interstitial O near the interface of amorphous Al2O3 on amorphous InGaZnO4, 5.0 Å into the amorphous Al2O3 from interface 2, bonded to 2 Al + 1 O at charge 0, bonded to 3 Al at charge -2
functional: HISS
remark: one site in one model; the same calculation in HSE06 missed its lab check
Et − Ev (0/-2), a-InGaZnO4: 2.70 eV

O vacancy in the vicinity of the a-InGaZnO4/a-SiO2 interface (model no. 2), 0.4 Å into the amorphous SiO2 from interface 1
functional: TASK
remark: one site in one model; a metastable level in HSE06; includes a wider rearrangement of the stack; the same calculation in HSE06 missed its lab check
Et − Ev (+2/+1), a-InGaZnO4: 1.00 eV
Et − Ev (+1/0), a-InGaZnO4: 0.63 eV